We ran PBE0-D3(BJ)//ωB97X-D3(BJ) on the gas-phase dissociative ionization e⁻ + TiF3(NH3) → TiF2(NH3)⁺ + F + 2 e⁻ (remark: not checked against measurements) and found that its 0 K thermochemical limit for the reaction is 12.42 eV.
We ran r2SCAN on a Ga atom (bonded to 4 O; 3.09 Å from the defect) at interstitial H (charge -1; as H on metal; nearest metals Zn at 1.7 Å, In at 2.0 Å, In at 2.6 Å, Zn at 3.0 Å and Ga at 3.1 Å) in amorphous phase of In-Ga-Zn-O with 5:1:6 cation stoichiometry (remark: such values missed their lab check; a learned potential made the glass; usually not the lowest form at this charge) and found that its ⁷¹Ga quadrupolar coupling constant C_Q is -15.0 MHz and its EFG tensor asymmetry is 0.33.
When iodine transfer from adsorbed SiClI$_2$ to the Si-terminated (10-11) surface of hexagonal MoSi$_2$ to form adsorbed SiClI is calculated with harmonic transition-state theory on optB88-vdW//rev-vdW-DF2 (remark: the same calculation in rev-vdW-DF2 missed its lab check on barriers; the surface itself rearranges), the log10 of the forward rate constant in s⁻¹ at 200 °C is 11.8, the log10 of the forward rate constant in s⁻¹ at 300 °C is 12.0, the log10 of the forward rate constant in s⁻¹ at 400 °C is 12.1 and the log10 k$_b$ (s⁻¹ per site, unit coverages) at 300 °C is 4.3.
We ran ωB97M-V/C-PCM//B3LYP-D4 on the aqueous oxidation of the Ge-Ge bond of GeH2F-GeH3 (a cluster model of germanium) by HO2⁻ (3 further explicit waters, etchant at 1 mol/L, multistep oxidation) (remark: this method missed its lab check; probably too high, as this functional overestimates saddles with a long O-O bond) and found that its TS2 free energy at 25 °C referenced to infinitely separated reactants (Ge-O bond making, Ge-Ge and O-O bond breaking) is 65.8 kJ mol⁻¹.
We ran DLPNO-CCSD(T)/CBS//B3LYP-D4 plus ωB97M-V/SMD solvation on the process SiF(SiH$_3$)$_3$ + H$_2$O$_2$ → HF + Si(OOH)(SiH$_3$)$_3$ in the aqueous phase (purely implicit solvation in pure water, undissociated molecules at 1 M) (remark: checked against only a few measurements; the continuum hydrates HF too weakly) and found that its Gibbs free energy of reaction at 25 °C is 42.1 kJ mol⁻¹.
When an ordered monolayer of the sulfonic acid C6H6O3S (R-SO3H → RSO3* + ½ H2, R = phenyl) on bare Cu(111) (4.55 molecules per nm², 2 per cell) is calculated with optB88-vdW on rev-vdW-DF2 geometries (remark: not checked against measurements), the average reaction energy per adsorbate (uncoated surface and gas as reference, negative = favourable) is -1.52 eV.
When Zr$_2$Ni$_2$Sn (space group P4/mbm) (r2SCAN-relaxed structure) is calculated with r²SCAN + Boltzmann transport with a constant mean free path (remark: this method missed its lab check; the mean Hall coefficient's sign depends on the scattering that is assumed; so anisotropic that a polycrystal's value can lie far from the mean), the ordinary Hall coefficient for B ∥ a and ω$_{cτ}$ ≪ 1 at 295 K (R$_H$ < 0 for electrons) is 0.710 ×10⁻¹⁰ m³/C, the R$_H$ (ordinary, B → 0, B ∥ c, T = 295 K, negative if electron-like) is 4.57 ×10⁻¹⁰ m³/C and the orientationally averaged weak-field ordinary Hall coefficient at 295 K is 2.00 ×10⁻¹⁰ m³/C.
When CoSi2 (space group Fm-3m) (fluorite-type structure, in biaxial tension in (110), equal strains in the plane, free along its normal) is calculated with r2SCAN (remark: past the first instability in r2SCAN), the perpendicular strain ε$_⊥$ at an in-plane biaxial strain of 14% is -15.9 %, the perpendicular strain ε$_⊥$ at an in-plane biaxial strain of 14.5% is -17.2 %, the perpendicular strain ε$_⊥$ at an in-plane biaxial strain of 15% is -18.4 % and the perpendicular strain ε$_⊥$ at an in-plane biaxial strain of 16% is -20.9 %.
When an O atom (bonded to 1 In and 2 Zn; 3.42 Å from the defect) at interstitial H (charge -1; as H on metal; nearest metals Zn at 1.7 Å, In at 1.9 Å, Zn at 2.5 Å, Ga at 3.0 Å and In at 3.1 Å) in amorphous In-Ga-Zn oxide (In:Ga:Zn = 3:1:1) is calculated with LAK on r²SCAN geometries (remark: such values missed their lab check; a learned potential made the glass; usually not the lowest form at this charge), the nuclear quadrupole coupling constant C_Q of ¹⁷O is 2.79 MHz.
We ran optB88-vdW//rev-vdW-DF2 on the reaction HCOOH* → HCOO* + H* on W(110) (remark: the same calculation in rev-vdW-DF2 missed its lab check) and found that its activation barrier relative to the adsorbed reactant is 0.79 eV and its apparent activation energy relative to the gas-phase reactant is -1.02 eV.
We ran PBEsol on HSE06 geometries on the vacancy-nitrogen pair ($\mathrm{V_{O}}$–$\mathrm{N_{O}}$) in α-Al$_2$O$_3$ (charge 0, spin 1/2, about C1 symmetry, nucleus: O with 4 Al at 1.86 to 1.99 Å, 1.94 Å from the atom with the most spin, mean of 2 alike) and found that its isotropic part of the ¹⁷O hyperfine tensor is -16.5 MHz, its axial component of the ¹⁷O hyperfine tensor, (A∥ − A$_{iso}$)/2 is -4.15 MHz, its ¹⁷O NQCC is 1.81 MHz and its local spin population from Voronoi analysis is 0.036 electrons.
We ran LAK on r²SCAN geometries on a metal with a share of the trapped electrons at an O vacancy (charge 0) in amorphous phase of In-Ga-Zn-O with 3:2:1 cation stoichiometry (remark: such values missed their lab check, which had only other elements; a learned potential made the glass; some sites may ionize in a larger cell; some sites aren't minima in HSE06) and found that its mean magnitude of the ¹¹⁵In quadrupolar coupling constant C_Q over 9 sites where that atom is In is 256 MHz, its magnitude of the ¹¹⁵In NQCC C_Q, lowest of 9 In-occupied sites is 142 MHz, its ¹¹⁵In C_Q magnitude (max. of 9 In sites) is 360 MHz and its 1σ scatter of absolute ¹¹⁵In C_Q values over 9 sites occupied by In is 80 MHz.
When an O atom (bonded to 1 In and 2 Ga; 3.09 Å from the defect) at an O vacancy holding one H (charge -1; as H on metal; the missing O was bonded to 2 In and 1 Ga; nearest metals Ga at 1.9 Å, In at 2.0 Å, In at 2.2 Å, Zn at 3.3 Å and Zn at 3.4 Å) in low-density a-InGaZnO$_4$ (ρ = 4.75 g/cm³) is calculated with r2SCAN (remark: not checked against measurements; a learned potential made the glass; the structure isn't a minimum in HSE06; metals trap two of the electrons, and in HSE06 such forms are almost never as stable as charge +1; without the cell's charged background, about 0.2 eV higher per unit of positive charge; with the core hole its sign may differ), the initial-state contribution to the O 1s binding energy shift from the average over O atoms in the defect-free film is 0.01 eV and the O 1s binding energy shift without final-state effects, relative to the same atom in the absence of the defect is 0.20 eV.
When a Hf atom (in HfI3; bonded to 3 I, and to 3 Ir of the surface) of reacted HfI4 (split into HfI3 (on Ir) and I (on Ir)) on bare Ir(111) (coverage 0.98 per nm²) is calculated with r²SCAN on r²SCAN+rVV10 geometries (remark: other products may be lower), the net Bader charge of the hafnium atom in the ground state is 1.79 e, the Hf Bader charge (core-hole state, incl. hole charge) is 1.46 e and the number of electrons gained by the adsorbate on core-hole formation from Bader analysis, which overestimates the charge transfer is 1.16.
We ran B3LYP-D4/C-PCM on the second TS of NH$_3$-promoted hydrolytic Si–N bond scission in aqueous Si(NH$_2$)$_3$-NHSiH$_3$ (a molecular model of silicon nitride) (3 further explicit waters, etchant at 1 mol/L, associative path; at this point: Si-N breaks and H transfer) and found that its distance between the central Si and the leaving N is 1.983 Å and its magnitude of the imaginary vibrational frequency is 1040 1/cm.
When an O atom (bonded to 3 In and 1 Zn at 1.96 to 2.41 Å) in a-InZnO (In:Zn = 2:1) (pristine, quenched model 1) is calculated with HSE06 on r²SCAN geometries (remark: such values missed their lab check; a learned potential made the glass), the nuclear quadrupole coupling constant C_Q of ¹⁷O is 3.41 MHz.